DFT results

Task: estimate the r2SCAN meta-GGA result for tetragonal Cs2NiH4 (I4/mmm).
Answer: electron density of states mass 0.91 m_e, effective density of conduction states at 300 K 2.2e+19 per cm³, distance to the next conduction band 1.15 eV, hole mass 12 m_e, hole density of states mass 16 m_e and effective density of valence states at 300 K 1.6e+21 per cm³

Q: What does r2SCAN meta-GGA give for triclinic Ag4InF7 (P-1)?
A: The electron density of states mass is 0.60 m_e, the effective density of conduction states at 300 K is 1.2e+19 per cm³, the distance to the next conduction band is 2.42 eV, the hole mass is 6.7 m_e, the hole density of states mass is 9.8 m_e and the effective density of valence states at 300 K is 7.7e+20 per cm³.

Task: estimate the r2SCAN+rVV10 result for monoclinic K3Np2PuTe6 (C2/m).
Answer: electron density of states mass 9.8 m_e, effective density of conduction states at 300 K 7.7e+20 per cm³, distance to the next conduction band of its spin 0.00 eV, distance to the conduction bottom of the other spin 0.87 eV, hole mass 1.5 m_e and hole density of states mass 1.9 m_e

Q: What does r2SCAN+U give for Fr2MnF4 (I4/mmm)?
A: The electron density of states mass is 0.37 m_e, the effective density of conduction states at 300 K is 5.7e+18 per cm³, the distance to the next conduction band of its spin is 1.40 eV, the hole mass is 28 m_e, the hole density of states mass is 16 m_e and the effective density of valence states at 300 K is 1.5e+21 per cm³.

Q: What does r2SCAN+U+rVV10 give for monoclinic NiTc2O8 (C2/m)?
A: The electron density of states mass is 9.7 m_e, the effective density of conduction states at 300 K is 7.6e+20 per cm³, the distance to the next conduction band of its spin is 0.01 eV, the hole mass is 4.3 m_e, the hole density of states mass is 6.6 m_e and the effective density of valence states at 300 K is 4.2e+20 per cm³.

Q: What does r2SCAN meta-GGA give for NaBiCu2O4 (P4/nmm)?
A: The electron density of states mass is 4.4 m_e, the effective density of conduction states at 300 K is 2.3e+20 per cm³, the distance to the next conduction band of its spin is 0.00 eV, the hole mass is 0.72 m_e, the hole density of states mass is 2.7 m_e and the effective density of valence states at 300 K is 1.1e+20 per cm³.

Task: estimate the r2SCAN+rVV10 result for K2SnCl4F2 (C2/m).
Answer: electron density of states mass 0.75 m_e, effective density of conduction states at 300 K 1.6e+19 per cm³, distance to the next conduction band 2.99 eV, hole mass 1.7 m_e, hole density of states mass 2.4 m_e and effective density of valence states at 300 K 9.1e+19 per cm³

Q: What does r2SCAN+U give for monoclinic vanadium dioxide (VO2) (Cc)?
A: The electron density of states mass is 4.4 m_e, the effective density of conduction states at 300 K is 2.3e+20 per cm³, the distance to the next conduction band of its spin is 0.15 eV, the distance to the conduction bottom of the other spin is 0.87 eV, the hole mass is 4.9 m_e and the hole density of states mass is 3.6 m_e.

Task: estimate the r2SCAN+rVV10 result for LaGaSe2 (C2).
Answer: electron density of states mass 0.34 m_e, effective density of conduction states at 300 K 5e+18 per cm³, distance to the next conduction band 1.16 eV, hole mass 0.39 m_e, hole density of states mass 2.0 m_e and effective density of valence states at 300 K 6.9e+19 per cm³

Q: What does r2SCAN+U give for KNaMn2F6 (Cm)?
A: The electron density of states mass is 0.54 m_e, the effective density of conduction states at 300 K is 1e+19 per cm³, the distance to the next conduction band of its spin is 1.76 eV, the hole mass is 15 m_e, the hole density of states mass is 21 m_e and the effective density of valence states at 300 K is 2.3e+21 per cm³.

Task: estimate the r2SCAN meta-GGA result for K3ThF7 (Cm).
Answer: electron density of states mass 0.74 m_e, effective density of conduction states at 300 K 1.6e+19 per cm³, distance to the next conduction band 1.09 eV, hole mass 20 m_e, hole density of states mass 20 m_e and effective density of valence states at 300 K 2.2e+21 per cm³

Task: estimate the r2SCAN+U+rVV10 result for K2Mn3Br8 (C2/m).
Answer: electron density of states mass 0.77 m_e, effective density of conduction states at 300 K 1.7e+19 per cm³, distance to the next conduction band of its spin 0.18 eV, hole mass 14 m_e, hole density of states mass 8.3 m_e and effective density of valence states at 300 K 6e+20 per cm³

Task: estimate the r2SCAN+U+rVV10 result for trigonal CsMnInCl6 (P312).
Answer: electron density of states mass 0.62 m_e, effective density of conduction states at 300 K 1.2e+19 per cm³, distance to the next conduction band of its spin 1.45 eV, distance to the conduction bottom of the other spin 0.12 eV, hole mass 11 m_e and hole density of states mass 9.0 m_e

Task: estimate the r2SCAN+rVV10 result for rhombohedral CsNbBr3Cl3 (R3m).
Answer: electron density of states mass 5.8 m_e, effective density of conduction states at 300 K 3.5e+20 per cm³, distance to the next conduction band 0.01 eV, hole mass 2.0 m_e, hole density of states mass 2.4 m_e and effective density of valence states at 300 K 9.3e+19 per cm³

Q: What does r2SCAN meta-GGA give for hexagonal Sr4Ta2O9 (P6_3/m)?
A: The electron density of states mass is 1.1 m_e, the effective density of conduction states at 300 K is 3e+19 per cm³, the distance to the next conduction band is 0.00 eV, the hole mass is 6.9 m_e, the hole density of states mass is 12 m_e and the effective density of valence states at 300 K is 1.1e+21 per cm³.

Q: What does r2SCAN meta-GGA give for La2PtO4 (Cmce)?
A: The electron density of states mass is 4.7 m_e, the effective density of conduction states at 300 K is 2.5e+20 per cm³, the distance to the next conduction band is 1.83 eV, the hole mass is 1.7 m_e, the hole density of states mass is 12 m_e and the effective density of valence states at 300 K is 9.9e+20 per cm³.

Q: What does r2SCAN+rVV10 give for orthorhombic Na2LiCaCl5 (Cmc2_1)?
A: The electron density of states mass is 0.45 m_e, the effective density of conduction states at 300 K is 7.5e+18 per cm³, the distance to the next conduction band is 0.19 eV, the hole mass is 2.7 m_e, the hole density of states mass is 2.5 m_e and the effective density of valence states at 300 K is 1e+20 per cm³.

Task: estimate the r2SCAN meta-GGA result for LuRhO3 (Pnma).
Answer: electron density of states mass 5.0 m_e, effective density of conduction states at 300 K 2.8e+20 per cm³, distance to the next conduction band 0.00 eV, hole mass 3.2 m_e, hole density of states mass 6.3 m_e and effective density of valence states at 300 K 4e+20 per cm³

Q: What does r2SCAN meta-GGA give for orthorhombic ordered Mg0.5Hg0.5S (Pmc2_1)?
A: The electron density of states mass is 0.20 m_e, the effective density of conduction states at 300 K is 2.3e+18 per cm³, the distance to the next conduction band is 0.98 eV, the hole mass is 1.2 m_e, the hole density of states mass is 1.6 m_e and the effective density of valence states at 300 K is 4.9e+19 per cm³.

Q: What does r2SCAN+rVV10 give for monoclinic benzenesulfonamide (C6H7NO2S) (Pc)?
A: The electron density of states mass is 4.7 m_e, the effective density of conduction states at 300 K is 2.5e+20 per cm³, the distance to the next conduction band is 0.02 eV, the hole mass is 2.5 m_e, the hole density of states mass is 6.6 m_e and the effective density of valence states at 300 K is 4.2e+20 per cm³.

Task: estimate the r2SCAN meta-GGA result for BiInO3 (Pna21).
Answer: electron density of states mass 2.1 m_e, effective density of conduction states at 300 K 7.8e+19 per cm³, distance to the next conduction band 0.00 eV, hole mass 3.1 m_e, hole density of states mass 7.8 m_e and effective density of valence states at 300 K 5.4e+20 per cm³

Task: estimate the r2SCAN+U result for monoclinic CoFe(PO4)2 (P2_1/m).
Answer: electron density of states mass 10 m_e, effective density of conduction states at 300 K 8e+20 per cm³, distance to the next conduction band of its spin 0.00 eV, hole mass 7.4 m_e, hole density of states mass 6.0 m_e and effective density of valence states at 300 K 3.7e+20 per cm³

Q: What does r2SCAN+U give for triclinic Mg3Cr4(PO4)6 (P-1)?
A: The electron density of states mass is 6.6 m_e, the effective density of conduction states at 300 K is 4.3e+20 per cm³, the distance to the next conduction band of its spin is 0.00 eV, the hole mass is 7.5 m_e, the hole density of states mass is 9.0 m_e and the effective density of valence states at 300 K is 6.8e+20 per cm³.

Q: What does r2SCAN meta-GGA give for langasite-type La3Ga5HfO14?
A: The electron density of states mass is 0.44 m_e, the effective density of conduction states at 300 K is 7.3e+18 per cm³, the distance to the next conduction band is 0.87 eV, the hole mass is 4.1 m_e, the hole density of states mass is 8.9 m_e and the effective density of valence states at 300 K is 6.7e+20 per cm³.